{"compound": "unpassivated, adsorbate-free Si(001) surface, 2×1", "system": "reaction GeH4(g) → GeH3* + H* (dissociative adsorption; GeH3 goes to the Ge atom and H to the Si atom) at neighbouring atoms of two dimers in one row (bare Si and bare Ge), 2.36 nm² cell", "method": "transition-state theory on rev-vdW-DF2//r²SCAN+rVV10", "remark": "r2SCAN+rVV10 missed its lab check on barriers; a state with two lone dangling bonds may have a lower, spin-polarized form", "log10 k (s⁻¹) for barrier crossing from the adsorbed state, 800 °C": 10.2, "log10 k (s⁻¹) for barrier crossing from the adsorbed state, 1000 °C": 10.6}
{"compound": "amorphous SiO₂ surface with 1.4 free OH/nm²", "system": "etch step (*O)2SiF2 + HF(g) + HF(g) → (*O)SiF3 + *OH + HF(g) (HF breaking the Si-O back bond, with a second HF as the proton's relay; once the site has reacted with 1 HF), at the Si that starts bonded to F at 1.58, F at 1.58, O at 1.59 and O at 1.60 Å, whose 1.60 Å bond breaks, 1.45 nm² cell", "method": "transition-state theory on HSE06-D3(BJ)//r²SCAN+rVV10 with a ωB97M-V cluster correction", "remark": "r2SCAN+rVV10 missed its lab check on barriers; a lower adsorbed state, with the proton already passed, may exist; one patch of a glass that a learned potential made; one site of one small amorphous model; the surface is metastable, as it has a lower form", "log₁₀ of the surface reaction rate constant k (s⁻¹) from the adsorbed state at 25 °C": 0.9, "log₁₀ of the surface reaction rate constant k (s⁻¹) from the adsorbed state at 250 °C": 5.4, "log₁₀ of the surface reaction rate constant k (s⁻¹) from the adsorbed state at 600 °C": 7.8}
{"compound": "bare Si(100), with buckled dimers (p(2×2))", "system": "reaction N2H4 → NHNH2* + H* (dissociative adsorption), 1.18 nm² cell", "method": "transition-state theory on HSE06-D3(BJ)//r²SCAN+rVV10", "remark": "r2SCAN+rVV10 missed its lab check on barriers", "log10 k for the surface reaction of the adsorbed reactant (k in s⁻¹, 100 °C)": 1.5, "log10 k for the surface reaction of the adsorbed reactant (k in s⁻¹, 200 °C)": 3.8, "log10 k for the surface reaction of the adsorbed reactant (k in s⁻¹, 300 °C)": 5.3, "log10 k for the surface reaction of the adsorbed reactant (k in s⁻¹, 400 °C)": 6.4}